According to PBEsol, Ni3AgSn3 (space group Cm) (on the lattice of Ni3CuSn3) has a calculated band gap of 0.00 eV. According to HSE06, TiCoNiCu (space group Pmmm) has a calculated band gap of 0.00 eV. At the DD-r²SCANH level, Zn2GeO4 (space group I-42d) (at 2.5 GPa) shows a calculated band gap of 5.05 eV. As measured, Zn2GeO4 (R-3) at ambient pressure has a band gap of 4.9 eV (300 K). At the HSE06 level, LiNbO3-type ZnSnO3 shows a calculated band gap of 3.03 eV. Experiment gives ZnSnO3 (R3c) a band gap of 3.4 eV. At the evGW0@PBEsol level, YAuOS (space group Cmme) shows a calculated band gap of 0.83 eV. At the PBEsol level, Mg2RhIn (space group Cmcm) shows a calculated band gap of 0.00 eV. According to HSE06+D3(BJ), TaSe2 (space group R-3m) (under uniaxial strain of +1.6% in the [1-100] direction) has a calculated band gap of 0.00 eV. Measurements on unstrained TaSe2 (phase not stated) find a band gap of 0 eV (a metal, no gap). At the HSE06+D3(BJ) level, VPt3Se6Te2 (space group P3m1) (under uniaxial strain of -1% in the [11-20] direction) shows a calculated band gap of 0.00 eV. At the r2SCAN level, LuSiO (space group R-3m) shows a calculated band gap of 0.88 eV. At the HSE06 level, PbSiO3 (space group Pmmn) (constrained to the PbCO3 lattice) shows a calculated band gap of 4.63 eV. According to HSE06, Ag2VPO6 (space group C2/m) ((100) biaxial strain, ε∥ = +2%, ε⊥ = 0) has a calculated band gap of 3.40 eV. According to HSE06, ordered In2.5Ga0.5NAs2 (space group Cm) (-1% (010) biaxial strain) has a calculated band gap of 0.00 eV. At the r2SCAN level, Cs2BaCd2Se4 (space group C2/m) shows a calculated band gap of 1.90 eV. According to HSE06, NaScAg2Cl6 (space group R3) (external pressure of 6 GPa) has a calculated band gap of 4.58 eV. At the HSE06+D3(BJ) level, PdGeSe4 (space group P2/m) (remark: doubtful) shows a calculated band gap of 0.31 eV. At the PBEsol level, CuNi (space group Pmma) (on the lattice of CuPt) shows a calculated band gap of 0.00 eV. According to PBEsol, CoPdNi4 (space group C2/m) (under uniaxial strain of -1.5% in the [100] direction) has a calculated band gap of 0.00 eV. At the rVV10 level, C4H4Cl2HgN2O (space group P21/c) (at 3 GPa) shows a calculated band gap of 2.49 eV. According to HSE06, ordered Cd0.25Zn0.75Te (space group I-42m) has a calculated band gap of 1.93 eV. According to HSE06, SbAsSe (space group P4/nmm) has a calculated band gap of 0.00 eV. At the HSE06 level, CaLa2O4 (space group Fd-3m) shows a calculated band gap of 5.29 eV. According to HSE06, GaAl2Bi3 (space group P3m1) (on the lattice of GaAl2Sb3) has a calculated band gap of 0.22 eV. At the HSE06 level, BaCa2MgSi2O8 (space group P-3m1) shows a calculated band gap of 6.60 eV. At the HSE06 level, Rb2Al2Se3S (space group P1) (at 2 GPa) shows a calculated band gap of 4.00 eV. At the r2SCAN level, Sc2FeAl4Sn2 (space group I4/mmm) shows a calculated band gap of 0.00 eV. According to LDA, ordered Mg0.125Cd0.5Zn0.375Te (space group P3m1) has a calculated band gap of 0.62 eV. At the HSE06 level, PtN2O2 (space group R-3m) shows a calculated band gap of 3.29 eV. At the HISS+SOC level, Hf3Ti3CoSeS (space group P-6) (+1.6% (0001) biaxial strain) shows a calculated band gap of 0.00 eV. According to HISS, MgPd5Ga2 (space group I4/mmm) (constrained to the MgPd5Cd2 lattice) has a calculated band gap of 0.00 eV. According to HSE06, Sc4Fe2O (space group I4/mmm) has a calculated band gap of 0.00 eV. According to HSE06, HfNb3In2 (space group P1) has a calculated band gap of 0.00 eV. At the PBEsol level, Ni5Ag3In4 (space group P3m1) shows a calculated band gap of 0.00 eV.